First-principles data

compound	symmetry	case	method	remark	result	measured
orthorhombic Mo1 O3	Pna2₁	(100) surface plane, outermost layer O, subsurface half a plane of O and Mo, from the bulk band edges	HSE06	-	electron affinity 6.23 eV	Mo1 O3 (Pnma): electron affinity = 6.4 eV
monoclinic Bi3 In5 S12	C2/m	-	r2SCAN	-	volume 23.5 Å³/atom	-
Cu2MgSiS4	Pmn21	Cu and Mg on each other's sites, charge: 0	r2SCAN	-	energy to exchange two nearby atoms 0.35 eV	-
rhombohedral Fe3 Hf2 Mn1	R3̄m	(011̄2) surface plane, outermost layer MnFe, subsurface Hf and, on the other side, outermost layer Hf, subsurface 2 Fe	r2SCAN	-	mean surface energy 2.62 J/m²; mean tensile surface stress averaged over directions 1.1 N/m	-
cubic antiperovskite Sr₃BiN	-	V_N	r²SCAN+rVV10 with HSE06 band edges	further charges may be stable	unpaired electrons (charge +2) 1	-
Fe3Al2Si3	P-1	Fe vacancy, site 2i at 0.36 0.03 0.23, in the growth that favours it most	r²SCAN with HSE06 band edges	-	formation energy with Fermi level in mid gap 1.12 eV	-
hexagonal Mo1 N2 Zn1	P6₃mc	(0001) surface plane, outermost layer Zn, subsurface N and, on the other side, outermost layer N, subsurface Mo	r2SCAN	-	mean surface energy 2.26 J/m²; mean tensile surface stress averaged over directions 1.1 N/m	-
orthorhombic Ca2 Cd1 P2	Cmc2₁	V_P[0], site 4a at 0 0.18 0.76, P-rich	r2SCAN	-	unrelaxed formation energy 3.33 eV	-